Computed values

Formula & Symmetry & Theory & Result \\
\hline
YbF$_2$ & #136 & r2SCAN & worst-axis ρ$_{0λ}$ 69.9 ×10⁻¹⁶ Ω m²; charge-current spin polarization P$_j$ 21 % \\
ordered V$_3$W$_{1.5}$Mo$_{0.5}$ & #11 & r2SCAN & worst-axis ρ$_{0λ}$ 10.3 ×10⁻¹⁶ Ω m²; charge-current spin polarization P$_j$ 25 % \\
In$_4$PdRh$_2$ & #139 & r2SCAN & worst-axis ρ$_{0λ}$ 19.1 ×10⁻¹⁶ Ω m² \\
LaEu2Rh & Cmcm & r2SCAN & worst-axis ρ$_{0λ}$ 79.7 ×10⁻¹⁶ Ω m² \\
Ag$_5$IrLa$_6$ & #65 & r2SCAN & worst-axis ρ$_{0λ}$ 21.7 ×10⁻¹⁶ Ω m² \\
Sc$_2$Y$_2$Ge$_2$C & #139 & r2SCAN & worst-axis ρ$_{0λ}$ 264 ×10⁻¹⁶ Ω m² \\